First-principles data

formula & symmetry & case & functional & remark & change in rigid work of separation per O atom relative to the pure crystal [eV] & maximum traction under rigid separation [GPa] & relative change in cohesive strength (peak traction) vs. the pure crystal [%] \\
\hline
GaN (gallium nitride) & P63mc, No. 186 & (10-10) cleavage through a layer of interstitial O, B4 structure, planar density of oxygen atoms 1.51/nm², equivalent to 1 in 4 primitive cells of the plane, zero net cell charge, atomic layers 1.84 Å apart at the cleavage plane, each half ending in Ga and N & r2SCAN & not checked against measurements & -1.53 & 35.0 & -6.4 \\